Computed values

HfGeTi2O8 [No. 89] was studied in MACE-MPA-0 (machine-learned potential), where its volume equals 10.0 Å³/atom.

GeSiO4 [No. 5] (+2.4% uniaxial strain along [100]) was studied in optB88-vdW (remark: doubtful), where its hole mass (harmonic mean over directions) equals 1.971 m_e.

Within WC, RuMoN2 [No. 166] is found to have a density of states within about 0.2 eV of the Fermi level of 0.688 states/eV per atom and a mean Fermi velocity of 4.637 10⁵ m/s.

W3MoO12 [No. 8] was studied in mBJ, where its calculated band gap equals 2.11 eV.

Within EAM (force field), FePtPdNi [P2/m] (remark: without LO-TO splitting) is found to have a top optical phonon of 267 cm-1.

BaAg2S2 [No. 164] was studied in DFT-LDA, where its elastic constant C33 equals 122.1 GPa, its elastic constant C44 equals 13.36 GPa, its Poisson's ratio (Hill average) equals 0.367, its longitudinal speed of sound in a polycrystal equals 4.120 km/s, its transverse speed of sound in a polycrystal equals 1.886 km/s and its elastic Debye temperature equals 225.2 K.

Within PET-OMAD-S (machine-learned potential), Li2Mg3As2Se [P4/mmm] is found to have a lowest optical phonon at the zone centre (negative if imaginary) of 51.30 cm⁻¹.

Within DFT (PBE), RuCoPdNi [No. 47] (on the lattice of FeCoPdNi) is found to have a mean Fermi velocity of 2.567 10⁵ m/s, a spin polarisation near the Fermi level of -14.18 % and a largest spin moment on one atom of 1.603 μB.

Within rVV10, WO2 (tungsten(IV) oxide) [No. 160] is found to have a shear modulus (Hill average) of 62.72 GPa, a Young's modulus (Hill average) of 158.5 GPa, an elastic constant C11 of 507.3 GPa, an elastic constant C12 of 168.4 GPa and an elastic constant C13 of 15.51 GPa.

Within PBE+D3(BJ), GaP (gallium monophosphide) (on the lattice of InP) is found to have a longitudinal speed of sound in a polycrystal of 4.534 km/s, a transverse speed of sound in a polycrystal of 3.302 km/s and an elastic Debye temperature of 360.2 K. Measurements on unstrained GaP (zincblende, F-43m) find a Debye temperature of 445 K.

Within DFT (PBEsol), Sn3Si5 [No. 38] is found to have a lowest optical phonon at the zone centre (negative if imaginary) of 15.81 cm⁻¹.

Hg5SSe3Te [Imm2] was studied in PET-OMat-S (machine-learned potential), where its lowest optical phonon at the zone centre (negative if imaginary) equals 16.27 cm⁻¹.

Within DFT (PBE), PdPt3GeSi [No. 51] is found to have a density of 14.21 g/cm³, a mean distance to the nearest neighbour of 2.519 Å, a lattice constant a of 5.645 Å, a lattice constant b of 3.850 Å, a lattice constant c of 8.521 Å and a mean distance from the Pt site to its first shell of neighbours of 2.801 Å.

ZrReS3Te [P3m1] (+2.4% biaxial strain in the (0001) plane, other dimensions held) was studied in DFT (PBE), where its density of states within about 0.2 eV of the Fermi level equals 0.693 states/eV per atom.

NaAuO2 (sodium aurate) [No. 164] was studied in DFT (PBEsol), where its volume equals 13.5 Å³/atom.

Al2PAs [No. 156] was studied in DFT (PBE), where its calculated smallest direct gap equals 1.942 eV.